DFT results

According to dielectric-dependent r2SCAN hybrid on r2SCAN geometries, Sc on Si's site at the C core of the 30° Shockley partial in SiC in F-43m (Burgers vector 1/6⟨112⟩, line along ⟨110⟩, glide plane (111), core structure: glide set, with its core atoms paired along the line, one defect per 12.3 Å of line) (remark: the same calculation in r2SCAN missed its lab check in Si) has a binding energy to the dislocation (positive if they attract, charge -1) of 1.27 eV.

At the HSE06 on r2SCAN geometries level, N on As's site at the perfect screw dislocation in GaAs in F-43m (Burgers vector 1/2⟨110⟩, line along ⟨110⟩, core structure: glide set, reconstructed with a double period, one defect per 16.0 Å of line) (remark: the same calculation in r2SCAN missed its lab check in Si) shows a binding energy to the dislocation (positive if they attract, charge 0) of 0.57 eV.